Computed values

r2SCAN predicts that the (100) surface of TiVO4 (space group Cmmm) (12.9 Å film) has an ionization energy of 6.17 eV.